1. monoclinic hafnium oxide (P2₁/c), Ba–W defect pair (Ba_Hf–W_Hf), charge +1, spin 1/2, about C1 symmetry, nucleus: O with 1 O at 2.03 Å and 4 Hf at 2.15 to 2.79 Å, with the most spin: PBEsol on HSE06 geometries (remark: a lower, rearranged state exists) isotropic ¹⁷O HFCC -58.0 MHz, ¹⁷O anisotropic HFCC A_aniso (A∥ = A_iso + 2A_aniso) -78.1 MHz, ¹⁷O quadrupole coupling constant -6.17 MHz, ∫(ρ↑ − ρ↓) dV over the atom's Voronoi cell 0.487 electrons
2. θ-Al2O3 (C2/m), Si on Al's site next to Si on Al's site, charge -1, spin 1/2, on the Al site with 4 O at a mean 1.77 Å and the Al site with 6 O at a mean 1.93 Å, about Cs symmetry, nucleus: O with 3 Al at 1.77 to 1.82 Å, 3.25 Å from the atom with the most spin: r2SCAN on HSE06 geometries (remark: this charge is never the stable one; in a test radical the isotropic part was over 25% off the all-electron value) isotropic ¹⁷O HFCC -71.7 MHz, ¹⁷O anisotropic HFCC A_aniso (A∥ = A_iso + 2A_aniso) -8.05 MHz
3. ordered Hf₀.₅Zr₀.₅O₂ (Pc), F–La defect pair (F_O–La_Zr), polar orthorhombic phase, Hf and Zr in alternate (001) planes, charge +1, spin 1/2, on the O site with 2 Hf and 1 Zr at a mean 2.11 Å, about C1 symmetry, nucleus: O with 1 O at 2.07 Å, 2 Hf at 2.20 to 2.33 Å and 2 Zr at 2.21 to 2.26 Å, 2.07 Å from the atom with the most spin: DD-PBE0 on HSE06 geometries (remark: a lower, rearranged state exists) isotropic ¹⁷O HFCC -68.0 MHz, ¹⁷O anisotropic HFCC A_aniso (A∥ = A_iso + 2A_aniso) -65.2 MHz, ¹⁷O quadrupole coupling constant -6.37 MHz, ∫(ρ↑ − ρ↓) dV over the atom's Voronoi cell 0.399 electrons
4. hafnon (hafnium silicate), Al–Si defect pair (Al_Si–Si_Hf), charge -2, spin 1/2, about C1 symmetry, nucleus: O with 1 Si at 1.59 Å and 1 Hf at 2.07 Å, 2.75 Å from the atom with the most spin: DD-PBE0 on HSE06 geometries isotropic ¹⁷O HFCC -53.5 MHz, ¹⁷O anisotropic HFCC A_aniso (A∥ = A_iso + 2A_aniso) -4.46 MHz, ¹⁷O quadrupole coupling constant -2.71 MHz, ∫(ρ↑ − ρ↓) dV over the atom's Voronoi cell 0.048 electrons
5. MgO (Fm-3m), B on Mg's site next to Ga on Mg's site, charge +1, spin 1/2, about Cs symmetry, nucleus: O with 5 Mg at 1.97 to 2.05 Å, 2.76 Å from the atom with the most spin: DD-PBE0 on HSE06 geometries (remark: this charge is never the stable one) isotropic ¹⁷O HFCC -40.5 MHz, ¹⁷O anisotropic HFCC A_aniso (A∥ = A_iso + 2A_aniso) -4.67 MHz, ¹⁷O quadrupole coupling constant 1.61 MHz, ∫(ρ↑ − ρ↓) dV over the atom's Voronoi cell 0.041 electrons
6. cubic yttrium oxide, Bi on the Y site, charge -1, spin 1/2, on the Y site with 6 O at a mean 2.28 Å, about C3 symmetry, nucleus: O with 4 Y at 2.25 to 2.31 Å, 3.96 Å from the atom with the most spin, mean of 3 alike: DFT-HSE06 (remark: this charge is never the stable one) isotropic ¹⁷O HFCC -8.70 MHz, ¹⁷O anisotropic HFCC A_aniso (A∥ = A_iso + 2A_aniso) -2.00 MHz, ¹⁷O quadrupole coupling constant -0.75 MHz, EFG asymmetry parameter η 0.43, ∫(ρ↑ − ρ↓) dV over the atom's Voronoi cell 0.032 electrons, local s-channel spin population (PAW-sphere projection) 0.001 electrons
7. monoclinic zirconia, Ga–Nb defect pair (Ga_Zr–Nb_Zr), charge -1, spin 1/2, about C1 symmetry, nucleus: O with 3 Zr at 2.15 to 2.27 Å and 1 Nb at 2.25 Å, 2.25 Å from the atom with the most spin: PBEsol on HSE06 geometries isotropic ¹⁷O HFCC 1.04 MHz, ¹⁷O anisotropic HFCC A_aniso (A∥ = A_iso + 2A_aniso) -2.52 MHz, ¹⁷O quadrupole coupling constant 0.79 MHz, ∫(ρ↑ − ρ↓) dV over the atom's Voronoi cell 0.022 electrons
8. β-Ga2O3 (C2/m), Hf on Ga's site next to Mg on Ga's site, charge +1, spin 1/2, on the Ga site with 6 O at a mean 2.00 Å and the Ga site with 6 O at a mean 2.00 Å, about C1 symmetry, nucleus: O with 2 Ga at 1.81 to 1.82 Å and 1 Mg at 1.98 Å, 2.89 Å from the atom with the most spin: r2SCAN on HSE06 geometries (remark: in a test radical the isotropic part was over 25% off the all-electron value) isotropic ¹⁷O HFCC -8.19 MHz, ¹⁷O anisotropic HFCC A_aniso (A∥ = A_iso + 2A_aniso) -9.42 MHz
9. α-quartz silica (P3₂21), Ga–S defect pair (Ga_Si–S_O), charge +2, spin 1/2, about C1 symmetry, nucleus: O with 1 Si at 1.62 Å and 1 Ga at 1.75 Å, 2.78 Å from the atom with the most spin: PBEsol on HSE06 geometries isotropic ¹⁷O HFCC -18.3 MHz, ¹⁷O anisotropic HFCC A_aniso (A∥ = A_iso + 2A_aniso) -8.02 MHz, ¹⁷O quadrupole coupling constant -5.77 MHz, ∫(ρ↑ − ρ↓) dV over the atom's Voronoi cell 0.055 electrons
10. rutile germanium dioxide, As–As defect pair (As_Ge–As_Ge), charge +1, spin 1/2, about C2v symmetry, nucleus: O with 2 Ge at 1.87 to 1.88 Å and 1 As at 1.94 Å, 1.94 Å from the atom with the most spin, mean of 2 alike: DD-PBE0 on HSE06 geometries (remark: this charge is never the stable one) isotropic ¹⁷O HFCC -116 MHz, ¹⁷O anisotropic HFCC A_aniso (A∥ = A_iso + 2A_aniso) -11.7 MHz, ¹⁷O quadrupole coupling constant 8.28 MHz, ∫(ρ↑ − ρ↓) dV over the atom's Voronoi cell 0.076 electrons
11. rutile TiO2 (P42/mnm), Pd on Ti's site, charge +2, spin 1, about Cs symmetry, nucleus: O with 1 Pd at 1.95 Å and 2 Ti at 1.95 to 1.97 Å, 2.97 Å from the atom with the most spin, mean of 2 alike: r2SCAN on HSE06 geometries (remark: a lower, rearranged state exists; in a test radical the isotropic part was over 25% off the all-electron value) isotropic ¹⁷O HFCC -0.87 MHz, ¹⁷O anisotropic HFCC A_aniso (A∥ = A_iso + 2A_aniso) 3.20 MHz
12. zircon (ZrSiO₄), Al–P defect pair (Al_Si–P_Si), charge +1, spin 1/2, about Cs symmetry, nucleus: O with 1 Al at 1.81 Å and 2 Zr at 2.23 to 2.34 Å, with the most spin: DFT-HSE06 isotropic ¹⁷O HFCC -47.4 MHz, ¹⁷O anisotropic HFCC A_aniso (A∥ = A_iso + 2A_aniso) -126 MHz, ¹⁷O quadrupole coupling constant -14.6 MHz, EFG asymmetry parameter η 0.17, ∫(ρ↑ − ρ↓) dV over the atom's Voronoi cell 0.853 electrons, local s-channel spin population (PAW-sphere projection) 0.012 electrons